{"compound": "bare, distorted (100) surface of cubic TaN", "system": "surface Ta atom (bonded to 5 N, and to C of the adsorbate; 0.6 Å below the adsorbate-free surface's top heavy atom) beside reacted hexafluorobutadiene (split into C4F2 (on N and Ta) and 4 × F (on Ta)), at a coverage of 0.65/nm²", "method": "r2SCAN ΔSCF on r2SCAN+rVV10 geometries", "remark": "its lab check passed, but had no case like this; the thin slab distorts; the surface is metastable, as it has a lower form; the slab is probably too thin, so it may be 0.4 eV off; other products may be lower", "ΔEB(Ta 4f7/2) relative to the substrate line [eV]": -0.07, "initial-state contribution to the Ta 4f7/2 core-level shift relative to the substrate peak [eV]": -0.16, "final-state contribution to the Ta 4f7/2 core-level shift relative to the substrate peak [eV]": 0.09}